DFT results

[r²SCAN] Hf3Ti4N7 (R3m), O substituting for N (site 1 of 7), 14.3% O: mean density of states in a window of roughly ±0.4 eV centred on EF = 0.406 states/eV per atom
[TM] Pd3Pt2NiGe3 (Pm), Si incorporated on the Pt sublattice (Si_Pt) (4-fold site), 1 in 8: mean density of states in a window of roughly ±0.4 eV centred on EF = 0.283 states/eV per atom
[r²SCAN] strontium oxyorthosilicate (P4/ncc), Ir incorporated on the Sr sublattice (Ir_Sr) (6-fold site), 1 in 12 (remark: doubtful): theoretical largest energy gap near the Fermi level = 1.591 eV
[PBEsol] Ba2Au5As3 (C222): mean density of states in a window of roughly ±0.4 eV centred on EF = 0.330 states/eV per atom
[PBEsol] zinc-blende SiGe (F-43m), Au substituting for Si, 6.25% Au (remark: doubtful: the moment doesn't fit the electron count, so bands are partly filled on this k-mesh): total magnetization of the cell = 0.696 μB, maximum local spin moment = 0.073 μB
[r2SCAN+SOC] (100) Au2Cu8Si surface (C2/m), 6.3 Å film: electron work function = 4.62 eV
[r²SCAN] AlSiO3, (10-10)-cut slab, about 8 Å thick (on the ordered crystal's own axes), with Te for the outermost O: E_vac − E_CBM = 2.79 eV
[PBEsol] Ag5ZnSb (P4/mmm), In substituting for Zn, 25% In (remark: doubtful): mean density of states in a window of roughly ±0.4 eV centred on EF = 0.325 states/eV per atom
[HSE06] Ca2AuBi (Fm-3m), (110) surface, 5.3 Å film: E_vac − E_CBM = 2.85 eV
[HSE06] (100) YRh2B2C surface (I4/mmm), 9.4 Å film (remark: doubtful: it includes the strain energy of another functional's geometry): E_surf = 1.97 J m-2
[PBEsol] RhNi3Al4 (P4/mmm): K0 = 182 GPa
[PET-OMat-S (machine-learned potential)] Sn5BiSe6 (C2/m): K0 = 46 GPa
[HSE06] (100) neptunium diarsenide surface (P4/nmm), 9.8 Å film: mean density of states in a window of roughly ±0.2 eV centred on EF = 0.357 states/eV per atom, spin polarisation near the Fermi level = 24.57 %, maximum local spin moment = 3.447 μB
[MACE-MPA-0 (machine-learned potential)] MnNi3Sn8 (P422): ΔHf = -0.09 eV/atom
[r2SCAN+D3(BJ)] MoVS3Se (Pmm2): lattice constant a = 3.200 angstrom, unit-cell parameter b = 12.20 angstrom, c-axis length = 5.557 angstrom
[r²SCAN] NbIr3 (R-3m): K0 = 339 GPa